Relaxed structures from a DFT study of a Ge dangling bond (backed by three Ge) near the interface of SiO2 on Ge(001)

They can include metastable forms and reference structures, such as a clean host or a free molecule. Learned potentials proposed many of the starting structures, and made any amorphous part.

A periodic cell (Ge96H3O71Si30, charge -1), relaxed in r2SCAN:
200
Lattice="11.3532 0 0 0 11.3532 0 -0.0758 -0.4005 28.642" pbc="T T T"
O 11.315 5.725 0.414
O 5.679 11.188 0.41
Ge 3.776 3.841 0.614
Ge 9.823 10.122 0.672
Ge 6.932 6.855 0.824
Ge 10.291 4.369 0.917
Ge 2.125 1.945 1.039
Ge 6.664 1.147 1.096
Ge 4.503 10.049 1.075
Ge 1.169 6.766 1.203
Ge 8.426 5.442 2.176
Ge 11.187 8.575 2.167
Ge 2.844 -0.021 2.35
Ge 0.11 2.708 2.271
Ge 5.355 2.803 2.296
Ge 5.638 8.324 2.334
Ge 8.431 11.298 2.295
Ge 2.783 5.371 2.365
Ge 6.991 4.077 3.643
Ge 9.815 7.021 3.585
Ge 1.342 9.858 3.644
Ge 9.916 1.344 3.66
Ge 4.16 6.912 3.7
Ge 7.094 9.773 3.721
Ge 4.233 1.288 3.858
Ge 1.341 4.119 3.854
Ge 8.45 2.717 5.085
Ge 5.632 5.535 5.104
Ge 11.226 5.607 5.094
Ge 2.744 8.391 5.069
Ge 8.474 8.359 5.138
Ge 11.301 11.254 5.103
Ge 2.773 2.69 5.226
Ge 5.66 11.182 5.166
Ge 7.072 1.281 6.549
Ge 9.832 4.171 6.521
Ge 1.332 6.987 6.528
Ge 7.025 6.956 6.539
Ge 4.171 9.781 6.529
Ge 9.896 9.806 6.53
Ge 1.335 1.283 6.587
Ge 4.22 4.134 6.566
Ge 11.267 2.746 7.936
Ge 2.769 5.557 7.944
Ge 5.595 8.367 7.938
Ge 5.633 2.699 7.969
Ge 8.431 5.554 7.975
Ge 11.294 8.399 7.979
Ge 2.764 11.207 7.966
Ge 8.474 11.213 7.958
Ge 4.194 1.271 9.377
Ge 9.877 1.313 9.352
Ge 1.355 4.13 9.375
Ge 7.037 4.126 9.399
Ge 4.191 6.963 9.373
Ge 9.86 6.969 9.397
Ge 1.352 9.816 9.409
Ge 7.014 9.791 9.351
Ge 11.279 -0.076 10.791
Ge 2.771 2.688 10.796
Ge 8.462 2.69 10.788
Ge 5.601 5.54 10.799
Ge 11.297 5.544 10.803
Ge 2.793 8.393 10.786
Ge 8.419 8.399 10.798
Ge 5.608 11.197 10.79
Ge 7.044 1.255 12.189
Ge 4.205 4.095 12.208
Ge 9.893 4.08 12.21
Ge 1.38 6.989 12.187
Ge 6.998 6.977 12.229
Ge 4.189 9.797 12.243
Ge 9.818 9.883 12.179
Ge 1.35 1.293 12.259
Ge 11.293 8.496 13.498
Ge 5.646 2.648 13.603
Ge 2.797 5.535 13.588
Ge 8.445 5.509 13.557
Ge 2.745 -0.164 13.674
Ge 8.404 -0.115 13.701
Ge 11.289 2.69 13.713
Ge 5.57 8.379 13.699
Ge 9.918 6.992 14.807
Ge 4.18 1.274 15.041
Ge 7.077 4.067 14.999
Ge 1.335 4.22 15.065
Ge 4.133 6.952 15.107
Ge 1.338 9.759 15.111
Ge 6.971 9.793 15.145
Ge 9.845 1.272 15.166
Ge 0.369 6.185 16.206
Ge 3.043 3.013 16.299
Ge 5.487 5.306 16.335
Ge 8.694 8.464 16.267
Ge 8.79 3.065 16.433
Ge 2.228 7.854 16.358
Ge 5.528 -0.11 16.535
Ge 11.013 10.911 16.512
H 9.87 4.134 16.598
O 4.222 4.199 16.906
O 9.956 9.539 16.851
O 6.628 0.995 17.379
O 2.438 2.337 17.837
O 6.465 5.686 17.786
O 10.851 6.06 17.766
O 8.261 7.665 17.776
H 2.515 8.184 17.82
O 4.59 10.443 17.842
O 8.373 2.716 18.134
O 5.687 8.09 18.136
O 11.298 -0.013 18.223
Si 6.929 7.086 18.46
Si 7.04 1.945 18.623
O 1.267 4.52 18.735
Si 5.165 9.39 18.939
O 5.876 2.989 18.991
Si 2.212 3.277 19.127
Si 0.143 5.591 19.169
O 8.949 10.604 19.34
Si 10.553 10.74 19.537
O 3.562 3.928 19.696
O 6.415 9.999 19.736
O 0.816 6.873 19.897
O 11.056 9.25 19.906
O 7.271 1.109 19.982
O 4.057 8.904 19.992
O 10.392 4.899 20.108
O 7.26 7.023 20.065
Si 5.078 3.742 20.151
Si 7.635 10.911 20.218
O 1.581 2.417 20.342
O 5.6 5.218 20.466
O 10.852 0.373 20.784
Si 0.498 8.187 20.788
O 9.547 2.626 21.219
Si 6.88 5.88 21.161
Si 9.573 4.242 21.328
O 8.067 4.797 21.277
O 1.86 8.887 21.32
Si 3.4 8.406 21.375
O 3.373 6.779 21.484
O 5.143 2.974 21.577
O 1.674 4.554 21.84
O 7.871 10.642 21.787
Si 10.441 1.452 21.906
Si 1.614 2.908 21.891
O 11.066 7.675 22.117
Si 2.673 5.693 22.476
O 0.364 2.176 22.581
O 4.183 9.082 22.619
O 2.893 2.426 22.735
O 10.31 4.612 22.726
O 6.477 6.384 22.657
Si 4.263 3.267 22.909
O 9.665 0.68 23.098
O 3.877 4.83 23.147
Si 8.178 0.064 23.175
O 7.166 1.302 23.395
O 1.774 6.575 23.493
O 4.856 0.14 23.585
Si 0.37 7.401 23.582
Si 4.345 10.004 23.945
O 8.327 5.352 24.134
O 5.09 2.719 24.159
Si 9.912 5.146 24.196
Si 7.055 6.319 24.185
Si 5.797 1.273 24.251
O 0.629 8.837 24.256
O 7.963 10.366 24.377
O 10.688 6.538 24.461
O 7.535 7.806 24.558
O 2.902 10.175 24.631
O 5.49 9.381 24.918
Si 7.092 9.239 25.146
Si 1.624 9.493 25.338
O 10.22 4.124 25.41
O 6.124 5.721 25.387
O 6.104 1.005 25.819
O 8.309 2.433 26.086
O 0.783 10.563 26.216
O 2.199 8.31 26.278
Si 9.208 3.685 26.605
H 9.645 7.935 26.661
O 7.502 9.283 26.715
Si 6.887 2.05 26.788
O 6.022 3.438 26.848
Si 6.536 4.979 26.798
O 8.169 4.918 26.924
Si 8.65 8.514 27.591
Si 0.803 10.863 27.822
Si 2.436 8.353 27.876
O 9.958 3.254 27.955
O 1.676 0.838 28.06
O 5.941 5.765 28.088
O 7.211 1.455 28.233
O 3.939 8.823 28.216
O 2.073 6.913 28.465
O 1.444 9.505 28.494
O 10.728 -0.318 28.555
O 8.05 7.41 28.583

A periodic cell (Ge96H3O71Si30, net moment 1 μB), relaxed in r2SCAN:
200
Lattice="11.3532 0 0 0 11.3532 0 -0.0758 -0.4005 28.642" pbc="T T T"
O 11.331 5.714 0.419
O 5.669 11.195 0.41
Ge 3.794 3.851 0.588
Ge 9.833 10.128 0.633
Ge 6.927 6.855 0.814
Ge 10.294 4.364 0.902
Ge 2.136 1.948 1.017
Ge 6.667 1.148 1.079
Ge 4.501 10.046 1.062
Ge 1.18 6.767 1.191
Ge 8.429 5.448 2.176
Ge 11.182 8.579 2.162
Ge 2.837 -0.021 2.347
Ge 0.114 2.698 2.267
Ge 5.357 2.813 2.3
Ge 5.637 8.319 2.338
Ge 8.442 11.285 2.284
Ge 2.803 5.368 2.364
Ge 9.914 1.342 3.647
Ge 6.998 4.082 3.636
Ge 9.815 7.025 3.573
Ge 1.339 9.855 3.634
Ge 4.16 6.916 3.699
Ge 7.094 9.775 3.706
Ge 4.233 1.288 3.844
Ge 1.342 4.123 3.837
Ge 8.453 2.718 5.088
Ge 5.634 5.535 5.111
Ge 11.226 5.612 5.096
Ge 2.742 8.395 5.077
Ge 8.476 8.362 5.143
Ge 11.302 11.255 5.106
Ge 2.775 2.697 5.23
Ge 5.662 11.184 5.169
Ge 7.073 1.284 6.545
Ge 9.838 4.172 6.517
Ge 1.332 6.988 6.527
Ge 7.029 6.957 6.538
Ge 4.174 9.783 6.528
Ge 9.898 9.809 6.527
Ge 1.339 1.285 6.583
Ge 4.222 4.136 6.567
Ge 11.27 2.748 7.943
Ge 5.599 8.369 7.946
Ge 5.636 2.7 7.978
Ge 2.77 5.56 7.953
Ge 8.437 5.555 7.982
Ge 11.296 8.401 7.988
Ge 2.769 11.209 7.973
Ge 8.476 11.216 7.965
Ge 4.196 1.274 9.38
Ge 9.88 1.315 9.354
Ge 1.358 4.132 9.378
Ge 7.04 4.129 9.401
Ge 4.194 6.966 9.376
Ge 9.863 6.972 9.4
Ge 1.353 9.82 9.41
Ge 7.018 9.794 9.354
Ge 11.282 -0.073 10.8
Ge 2.774 2.69 10.806
Ge 8.466 2.693 10.796
Ge 5.604 5.543 10.806
Ge 11.301 5.547 10.811
Ge 2.796 8.397 10.793
Ge 8.422 8.403 10.808
Ge 5.61 11.199 10.799
Ge 7.048 1.258 12.193
Ge 4.21 4.097 12.213
Ge 9.898 4.084 12.214
Ge 1.384 6.993 12.192
Ge 7 6.98 12.235
Ge 4.191 9.8 12.248
Ge 9.82 9.888 12.185
Ge 1.353 1.296 12.265
Ge 11.297 8.5 13.507
Ge 5.65 2.65 13.611
Ge 2.802 5.538 13.595
Ge 8.448 5.512 13.565
Ge 2.75 -0.159 13.683
Ge 8.408 -0.111 13.711
Ge 11.292 2.694 13.721
Ge 5.574 8.382 13.707
Ge 9.922 6.993 14.809
Ge 4.186 1.276 15.047
Ge 7.082 4.067 15.003
Ge 1.339 4.224 15.069
Ge 4.136 6.957 15.113
Ge 1.342 9.764 15.118
Ge 6.975 9.796 15.148
Ge 9.847 1.28 15.172
Ge 0.373 6.189 16.212
Ge 3.046 3.015 16.306
Ge 5.491 5.309 16.339
Ge 8.698 8.466 16.272
Ge 8.793 3.072 16.445
Ge 2.233 7.859 16.366
Ge 5.534 -0.108 16.542
Ge 11.016 10.92 16.52
H 9.871 4.142 16.606
O 9.963 9.543 16.84
O 4.225 4.205 16.904
O 6.639 0.996 17.374
O 2.438 2.335 17.835
O 6.479 5.688 17.778
O 10.85 6.059 17.763
O 8.271 7.668 17.778
H 2.524 8.191 17.826
O 4.593 10.44 17.838
O 8.371 2.721 18.139
O 5.697 8.091 18.128
O 11.294 -0.002 18.225
Si 6.937 7.088 18.46
Si 7.039 1.944 18.627
O 1.263 4.514 18.726
Si 5.169 9.386 18.937
O 5.868 2.981 18.985
Si 2.208 3.274 19.129
Si 0.142 5.586 19.168
O 8.951 10.602 19.341
Si 10.555 10.74 19.54
O 3.558 3.926 19.693
O 6.415 9.999 19.736
O 0.818 6.869 19.891
O 11.065 9.248 19.888
O 7.271 1.107 19.982
O 4.057 8.894 19.981
Si 5.075 3.742 20.147
O 10.388 4.894 20.101
O 7.267 7.021 20.062
Si 7.636 10.909 20.22
O 1.575 2.415 20.342
O 5.601 5.22 20.446
O 10.856 0.365 20.79
Si 0.5 8.186 20.779
O 9.551 2.62 21.216
Si 6.88 5.874 21.152
Si 9.571 4.235 21.322
O 8.064 4.787 21.27
O 1.861 8.885 21.313
Si 3.401 8.401 21.367
O 3.373 6.776 21.48
O 5.146 2.983 21.577
O 1.673 4.553 21.837
O 7.872 10.641 21.788
Si 10.444 1.449 21.909
Si 1.614 2.906 21.891
O 11.061 7.678 22.105
Si 2.67 5.693 22.473
O 0.365 2.174 22.585
O 6.473 6.375 22.647
O 4.186 9.081 22.608
O 2.896 2.426 22.731
O 10.306 4.611 22.719
Si 4.262 3.271 22.907
O 9.667 0.679 23.102
Si 8.18 0.065 23.175
O 3.873 4.832 23.15
O 7.169 1.304 23.396
O 1.769 6.578 23.486
O 4.858 0.141 23.577
Si 0.364 7.403 23.569
Si 4.345 10.005 23.931
O 8.323 5.347 24.135
Si 5.796 1.275 24.243
O 5.091 2.722 24.157
Si 9.909 5.149 24.186
Si 7.052 6.315 24.171
O 0.622 8.838 24.248
O 7.961 10.368 24.38
O 10.68 6.543 24.451
O 7.53 7.804 24.543
O 2.901 10.178 24.617
O 5.484 9.381 24.912
Si 7.085 9.235 25.131
Si 1.624 9.495 25.319
O 10.221 4.133 25.407
O 6.122 5.722 25.38
O 6.099 1.009 25.816
O 8.305 2.443 26.081
O 0.785 10.564 26.206
O 2.202 8.315 26.266
Si 9.206 3.694 26.594
H 9.623 7.88 26.655
O 7.494 9.266 26.706
Si 6.883 2.056 26.776
Si 6.535 4.984 26.787
O 6.02 3.444 26.856
O 8.169 4.926 26.93
Si 8.642 8.5 27.572
Si 0.815 10.866 27.805
O 9.957 3.256 27.946
Si 2.44 8.356 27.859
O 1.691 0.841 28.045
O 5.941 5.78 28.076
O 7.211 1.46 28.226
O 3.946 8.815 28.209
O 2.072 6.918 28.454
O 1.457 9.512 28.486
O 10.747 -0.305 28.555
O 8.047 7.45 28.63

A periodic cell (Ge96H3O71Si30, charge +1), relaxed in r2SCAN:
200
Lattice="11.3532 0 0 0 11.3532 0 -0.0758 -0.4005 28.642" pbc="T T T"
O 8.105 7.892 0.031
O 11.34 5.702 0.427
O 5.66 11.196 0.412
Ge 3.806 3.856 0.572
Ge 9.837 10.126 0.608
Ge 6.918 6.855 0.812
Ge 10.294 4.357 0.896
Ge 2.139 1.947 1.003
Ge 6.669 1.144 1.068
Ge 4.496 10.04 1.053
Ge 1.184 6.763 1.186
Ge 8.43 5.452 2.18
Ge 11.175 8.577 2.163
Ge 2.829 -0.025 2.348
Ge 0.114 2.686 2.27
Ge 5.358 2.817 2.305
Ge 5.63 8.313 2.347
Ge 8.446 11.269 2.28
Ge 2.816 5.361 2.367
Ge 9.908 1.335 3.641
Ge 7.001 4.083 3.633
Ge 9.814 7.026 3.57
Ge 1.335 9.85 3.63
Ge 4.155 6.915 3.703
Ge 7.089 9.772 3.7
Ge 4.229 1.285 3.836
Ge 1.34 4.121 3.827
Ge 8.453 2.715 5.095
Ge 5.632 5.531 5.121
Ge 11.224 5.611 5.103
Ge 2.737 8.395 5.089
Ge 11.301 11.253 5.113
Ge 2.775 2.697 5.236
Ge 8.474 8.361 5.152
Ge 5.658 11.181 5.175
Ge 7.07 1.281 6.545
Ge 9.838 4.167 6.518
Ge 1.328 6.985 6.53
Ge 7.03 6.953 6.54
Ge 4.174 9.78 6.53
Ge 9.896 9.807 6.528
Ge 1.34 1.283 6.582
Ge 4.22 4.133 6.57
Ge 5.635 2.696 7.99
Ge 11.27 2.744 7.954
Ge 2.768 5.559 7.966
Ge 8.439 5.551 7.993
Ge 5.599 8.367 7.958
Ge 11.292 8.398 8
Ge 2.769 11.206 7.984
Ge 8.473 11.214 7.977
Ge 4.194 1.272 9.387
Ge 9.878 1.311 9.36
Ge 1.358 4.128 9.384
Ge 7.039 4.127 9.406
Ge 4.194 6.963 9.382
Ge 9.861 6.97 9.408
Ge 1.351 9.818 9.415
Ge 7.018 9.792 9.36
Ge 11.279 -0.077 10.814
Ge 2.773 2.688 10.821
Ge 8.466 2.692 10.81
Ge 5.604 5.54 10.82
Ge 11.301 5.545 10.824
Ge 2.795 8.393 10.805
Ge 8.42 8.4 10.824
Ge 5.609 11.196 10.816
Ge 7.049 1.255 12.201
Ge 4.21 4.095 12.223
Ge 9.899 4.083 12.223
Ge 1.384 6.99 12.2
Ge 6.997 6.977 12.246
Ge 9.819 9.885 12.196
Ge 1.351 1.292 12.276
Ge 4.189 9.796 12.256
Ge 11.296 8.496 13.523
Ge 5.649 2.645 13.628
Ge 2.802 5.536 13.611
Ge 8.447 5.508 13.579
Ge 2.748 -0.163 13.698
Ge 8.408 -0.112 13.729
Ge 11.29 2.692 13.737
Ge 5.572 8.381 13.723
Ge 9.921 6.989 14.819
Ge 7.084 4.061 15.013
Ge 4.184 1.271 15.057
Ge 1.337 4.222 15.079
Ge 4.136 6.955 15.127
Ge 1.343 9.76 15.131
Ge 9.844 1.282 15.186
Ge 6.974 9.796 15.158
Ge 0.37 6.185 16.228
Ge 3.045 3.01 16.323
Ge 8.697 8.463 16.286
Ge 5.495 5.306 16.352
Ge 2.233 7.857 16.384
Ge 8.791 3.073 16.468
Ge 11.017 10.921 16.535
Ge 5.533 -0.11 16.557
H 9.869 4.144 16.623
O 9.963 9.544 16.837
O 4.225 4.202 16.902
O 6.635 1.002 17.374
O 2.435 2.33 17.846
O 6.492 5.681 17.779
O 10.839 6.05 17.768
O 8.273 7.669 17.79
H 2.526 8.192 17.842
O 4.595 10.428 17.841
O 5.695 8.078 18.132
O 11.3 -0.003 18.233
O 8.363 2.721 18.155
Si 6.94 7.082 18.471
Si 7.027 1.944 18.639
O 1.241 4.497 18.729
Si 5.172 9.375 18.944
O 5.855 2.981 18.988
Si 2.201 3.271 19.141
Si 0.13 5.577 19.178
O 8.953 10.619 19.34
Si 10.556 10.74 19.55
O 3.55 3.944 19.683
O 6.426 9.985 19.729
O 0.811 6.862 19.888
O 11.055 9.242 19.885
O 7.252 1.101 19.989
O 4.058 8.888 19.984
Si 5.062 3.748 20.149
O 10.371 4.891 20.107
O 7.274 7.013 20.07
Si 7.636 10.906 20.224
O 1.588 2.406 20.358
O 5.596 5.223 20.445
O 10.865 0.36 20.8
Si 0.493 8.181 20.776
O 9.549 2.61 21.221
Si 6.876 5.866 21.158
Si 9.561 4.225 21.329
O 8.052 4.771 21.28
O 1.855 8.882 21.305
Si 3.394 8.399 21.369
O 3.367 6.774 21.485
O 5.125 2.986 21.576
O 1.672 4.55 21.843
O 7.873 10.634 21.789
Si 10.446 1.443 21.918
Si 1.614 2.903 21.907
O 11.055 7.674 22.102
Si 2.666 5.692 22.48
O 0.362 2.174 22.596
O 4.175 9.085 22.609
O 10.299 4.607 22.724
O 6.467 6.368 22.651
O 2.891 2.428 22.758
Si 4.257 3.276 22.917
O 9.668 0.67 23.108
Si 8.181 0.059 23.176
O 3.869 4.837 23.161
O 7.17 1.299 23.396
O 1.761 6.578 23.491
O 4.853 0.145 23.577
Si 0.357 7.402 23.567
Si 4.338 10.01 23.929
O 8.316 5.341 24.147
Si 5.796 1.276 24.238
O 5.102 2.728 24.159
Si 9.905 5.152 24.188
Si 7.046 6.31 24.174
O 0.615 8.841 24.242
O 7.957 10.364 24.383
O 10.67 6.548 24.452
O 7.521 7.799 24.548
O 2.896 10.184 24.622
O 5.476 9.383 24.911
Si 7.076 9.233 25.126
Si 1.617 9.495 25.31
O 10.221 4.142 25.416
O 6.116 5.717 25.386
O 6.096 1.009 25.815
O 8.299 2.45 26.081
O 0.776 10.56 26.205
O 2.193 8.314 26.262
Si 9.202 3.7 26.593
H 9.59 7.828 26.656
O 7.484 9.262 26.706
Si 6.879 2.056 26.772
Si 6.531 4.981 26.788
O 6.014 3.442 26.874
O 8.164 4.928 26.947
Si 8.628 8.488 27.562
Si 2.437 8.355 27.849
Si 0.818 10.865 27.799
O 9.951 3.252 27.948
O 1.696 0.841 28.038
O 5.937 5.783 28.078
O 7.213 1.456 28.223
O 3.947 8.806 28.205
O 2.069 6.918 28.452
O 1.462 9.514 28.487
O 10.756 -0.3 28.564

A periodic cell (Ge96H3O71Si30, charge -1), relaxed in HSE06:
200
Lattice="11.3532 0 0 0 11.3532 0 -0.0758 -0.4005 28.642" pbc="T T T"
O 11.295 5.737 0.436
O 5.671 11.183 0.426
Ge 3.775 3.841 0.602
Ge 9.835 10.12 0.669
Ge 6.927 6.86 0.826
Ge 10.287 4.374 0.927
Ge 2.124 1.948 1.044
Ge 6.655 1.144 1.094
Ge 4.502 10.044 1.087
Ge 1.166 6.767 1.196
Ge 8.422 5.447 2.18
Ge 11.189 8.575 2.169
Ge 0.107 2.71 2.277
Ge 5.344 2.799 2.296
Ge 5.633 8.318 2.346
Ge 8.43 11.295 2.286
Ge 2.839 -0.023 2.352
Ge 2.779 5.367 2.359
Ge 6.982 4.076 3.639
Ge 9.812 7.023 3.584
Ge 1.337 9.858 3.647
Ge 9.909 1.343 3.656
Ge 4.15 6.907 3.702
Ge 7.094 9.772 3.72
Ge 4.227 1.286 3.861
Ge 1.338 4.123 3.856
Ge 8.443 2.717 5.08
Ge 5.625 5.531 5.102
Ge 11.22 5.61 5.093
Ge 2.737 8.389 5.069
Ge 8.471 8.358 5.138
Ge 11.293 11.254 5.101
Ge 2.767 2.691 5.226
Ge 5.658 11.18 5.164
Ge 7.067 1.281 6.546
Ge 9.826 4.17 6.516
Ge 1.325 6.986 6.528
Ge 7.019 6.953 6.535
Ge 4.166 9.779 6.526
Ge 9.891 9.805 6.53
Ge 1.328 1.282 6.585
Ge 4.215 4.131 6.566
Ge 11.258 2.744 7.932
Ge 2.763 5.554 7.941
Ge 5.588 8.363 7.934
Ge 5.627 2.696 7.967
Ge 8.424 5.55 7.971
Ge 11.288 8.397 7.978
Ge 2.758 11.203 7.961
Ge 8.467 11.211 7.956
Ge 9.87 1.31 9.35
Ge 7.006 9.789 9.346
Ge 4.187 1.267 9.372
Ge 1.348 4.126 9.369
Ge 7.03 4.123 9.396
Ge 4.184 6.959 9.37
Ge 9.853 6.965 9.392
Ge 1.344 9.814 9.406
Ge 11.271 -0.081 10.788
Ge 2.762 2.682 10.789
Ge 8.453 2.685 10.786
Ge 5.593 5.536 10.795
Ge 11.289 5.539 10.797
Ge 2.784 8.388 10.781
Ge 8.411 8.395 10.791
Ge 5.598 11.192 10.787
Ge 7.034 1.25 12.187
Ge 4.196 4.087 12.201
Ge 9.886 4.076 12.204
Ge 1.371 6.982 12.181
Ge 6.99 6.975 12.223
Ge 4.176 9.793 12.238
Ge 9.807 9.877 12.174
Ge 1.343 1.289 12.254
Ge 8.437 5.506 13.548
Ge 11.282 8.485 13.489
Ge 5.632 2.641 13.6
Ge 2.785 5.525 13.579
Ge 2.732 -0.171 13.671
Ge 8.394 -0.124 13.695
Ge 11.28 2.684 13.705
Ge 5.559 8.374 13.69
Ge 9.91 6.982 14.803
Ge 4.167 1.263 15.04
Ge 7.067 4.065 14.986
Ge 1.326 4.21 15.06
Ge 4.124 6.942 15.091
Ge 1.322 9.748 15.101
Ge 6.957 9.786 15.137
Ge 9.841 1.262 15.154
Ge 0.362 6.172 16.202
Ge 3.029 3.002 16.3
Ge 5.473 5.301 16.325
Ge 2.22 7.842 16.339
Ge 8.678 8.455 16.256
Ge 8.781 3.059 16.411
Ge 5.523 -0.113 16.536
Ge 10.997 10.896 16.504
H 9.866 4.129 16.561
O 9.914 9.552 16.834
O 4.218 4.184 16.869
O 6.613 0.998 17.373
O 8.241 7.635 17.748
O 2.432 2.347 17.844
O 6.426 5.687 17.782
O 10.865 6.045 17.768
H 2.513 8.172 17.802
O 4.598 10.439 17.845
O 8.36 2.718 18.106
O 5.688 8.094 18.146
O 11.295 -0.034 18.209
Si 6.917 7.075 18.455
Si 7.041 1.941 18.613
O 1.259 4.508 18.764
Si 5.171 9.393 18.946
O 5.88 2.975 19.008
Si 2.229 3.285 19.138
Si 0.146 5.594 19.178
O 8.964 10.585 19.354
Si 10.565 10.74 19.536
O 3.582 3.965 19.657
O 6.421 10.005 19.736
O 0.817 6.883 19.894
O 11.078 9.262 19.925
O 7.299 1.103 19.962
O 4.069 8.909 20.004
O 10.398 4.92 20.128
O 7.261 7.007 20.055
Si 5.077 3.739 20.154
Si 7.646 10.908 20.216
O 1.652 2.414 20.37
O 5.622 5.197 20.494
O 10.864 0.398 20.76
Si 0.514 8.19 20.796
O 9.562 2.642 21.223
Si 6.896 5.88 21.169
Si 9.589 4.253 21.345
O 8.088 4.808 21.297
O 1.876 8.887 21.323
Si 3.415 8.413 21.386
O 3.388 6.788 21.508
O 5.088 2.958 21.57
O 7.871 10.646 21.784
Si 10.453 1.46 21.894
Si 1.636 2.91 21.914
O 1.704 4.554 21.853
O 11.09 7.679 22.127
Si 2.691 5.697 22.494
O 0.372 2.179 22.573
O 4.194 9.097 22.625
O 10.321 4.613 22.745
O 6.5 6.394 22.66
O 2.884 2.437 22.805
Si 4.26 3.27 22.927
O 9.678 0.676 23.076
Si 8.193 0.063 23.169
O 3.892 4.836 23.164
O 7.183 1.298 23.397
O 1.786 6.572 23.506
O 4.865 0.155 23.587
Si 0.389 7.404 23.592
Si 4.359 10.02 23.948
O 8.344 5.372 24.146
Si 5.815 1.28 24.249
O 5.124 2.73 24.152
Si 9.925 5.156 24.211
Si 7.069 6.329 24.189
O 0.652 8.839 24.262
O 7.984 10.366 24.368
O 10.707 6.543 24.47
O 7.536 7.816 24.562
O 2.918 10.189 24.633
O 5.508 9.404 24.915
Si 7.107 9.252 25.144
Si 1.643 9.505 25.34
O 10.225 4.136 25.426
O 6.139 5.729 25.39
O 6.115 1.017 25.816
O 8.315 2.441 26.101
O 0.799 10.573 26.213
O 2.223 8.327 26.278
Si 9.211 3.693 26.616
H 9.629 7.903 26.674
O 7.524 9.302 26.708
Si 6.89 2.06 26.791
O 6.026 3.446 26.845
Si 6.541 4.984 26.799
O 8.171 4.922 26.931
Si 8.649 8.518 27.595
Si 0.811 10.869 27.817
Si 2.436 8.355 27.876
O 9.953 3.265 27.967
O 1.672 0.846 28.067
O 5.949 5.76 28.092
O 7.192 1.462 28.236
O 3.936 8.798 28.245
O 2.043 6.918 28.446
O 10.734 -0.328 28.544
O 1.456 9.516 28.489
O 8.017 7.45 28.602
